OH-terminated α-cristobalite SiO2(101) with 4.9 single Si-OH groups per nm², band of the bend of OH bonded to Si (mixed with the motion of the slab's own bonds; Si-O stretch of OH bonded to Si; 2 modes per cell) at the reacting site before the step O-H* + SiH2I2 → O-SiH2I* + HI, lateral cell size 1.6 nm²; r²SCAN+rVV10 (remark: not checked against measurements); IR intensity per cell with the field normal to the surface 2.3 km/mol
(0001) surface of β-Si3N4 bearing 6.0 NH2 and 6.0 NH per square nanometer, band of the scissor of NH2 bonded to Hf and Si (one mode per cell) at the reacting site after the step N-H* + Hf(NMe2)4 → N-Hf(NMe2)3* + HNMe2, lateral cell size 1.5 nm²; GGA-PBEsol (remark: not checked against measurements; the product may have lower forms; rough, from few k-points); IR intensity per cell summed over both in-plane directions 40 km/mol
otherwise H-covered Si(001)-2×1, band of the antisymmetric B-H stretch of BH2 bonded to Ge and Si (one mode per cell) at the reacting site after the step BH3(g) → BH2* + H* (at the two atoms of one dimer (bare Si and bare Ge)), 2.4 nm² cell; r²SCAN+rVV10 (remark: not checked against measurements; this method's intensities are noisy on Si and Ge, and weak ones by twofold or more; the product may have lower forms); IR intensity per cell with the field normal to the surface 0.0 km/mol
AlN(10-10) with all Al on-top sites singly occupied by NH2 and all N on-top sites by H, band of the scissor of NH2 bonded to Al (2 modes per cell) at the reacting site before the step N-H* + SiMe3(NMe2) → N-SiMe3* + HNMe2, lateral cell size 0.9 nm²; GGA-PBEsol (remark: not checked against measurements; rough, from few k-points); IR intensity per cell summed over both in-plane directions 3.6 km/mol
fluorinated monoclinic HfO2(-111), with 18.3 F per nm², band of the Hf-F stretch of F bonded to two Hf (mixed with the antisymmetric Hf-F stretch of F bonded to three Hf; skeletal bend at Hf bonded to five F and three O; 6 modes per cell), lateral cell size 1.3 nm²; GGA-PBEsol (remark: not checked against measurements; less sure, as it couples to atoms that were held); IR intensity per cell with the field normal to the surface 49 km/mol
otherwise H-covered 4H-SiC(000-1) with bilayer steps, band of the C-H stretch of CH bonded to three Si (one mode per cell) at the reacting site after the step SiH4(g) → SiH3* + H* (at an atom of a step's edge and the lower terrace's nearest (bare Si and bare C); with very narrow terraces), 2.6 nm² cell; GGA-PBEsol (remark: not checked against measurements; the product may have lower forms); IR intensity per cell with the field normal to the surface 0.3 km/mol
hydroxylated α-Al2O3(0001) surface with 15.3 bridging OH groups per nm², band of the Al-O stretch of OH bonded to two Al (mixed with the motion of the slab's own bonds; 3 modes per cell) at the reacting site after the step O-H* + HfCl4 → O-HfCl3* + HCl, lateral cell size 1.4 nm²; GGA-PBEsol (remark: not checked against measurements; the product may have lower forms; less sure, as it couples to atoms that were held; rough, from few k-points); IR intensity per cell summed over both in-plane directions 540 km/mol